Calculated properties

- NiAuIn2, (11-20) film, about 8 Å thick, with Sn for the outermost In: r²SCAN work function φ 4.51 eV
- monoclinic Ta3Si5C8 (space group Pm, monoclinic), silicon-site boron (site 3 of 5), 1 out of 10: r²SCAN DOS within ~0.4 eV of E_F 0.321 states/eV per atom
- Ta4FeCu (space group P4/mcc): r²SCAN DOS within ~0.4 eV of E_F 1.027 states/eV per atom
- tetragonal Nb5Te4 (space group I4/m, tetragonal): r2SCAN+D3(BJ)-ATM DOS within ~0.4 eV of E_F 0.576 states/eV per atom